DFT results

Crystal, Space group, Case, Method, "Shortest Al–O bond length, q = +1 [angstrom]", Displacement of Al from the lattice site in charge state +1 [angstrom]
α-SnO, -, point defect Al_Sn, hybrid DFT (HSE06), 1.82, 0.94
monoclinic ZrO2, P21/c, Al on Zr's site, DFT (r2SCAN), 1.83, 0.45